Simulation summary

| compound | space group | case | functional | computed smallest direct gap [eV] |
|---|---|---|---|---|
| GeSSe | - | freestanding sheet, in the unit cell of SnSSe | HSE06@PBE | 1.335 |
| Na₆AsPO₈ | P23, cubic | 7.5 GPa | HSE06@PBE | 5.765 |